Calculated properties

[r2SCAN+rVV10] hydroxylated α-cristobalite SiO2(101) (single silanols, 4.9 OH/nm²), band of the bend of OH bonded to Si (mixed with the motion of the slab's own bonds; the lower in wavenumber of 2 such; one mode per cell) at the reacting site after the step Ru(chd)(CO)3 → Ru(chd)(CO)2* + CO (chd = 1,3-cyclohexadiene), simulation cell of 1.6 nm² (remark: the product may have lower forms): relative weight of the specified vibration in the band = 53 %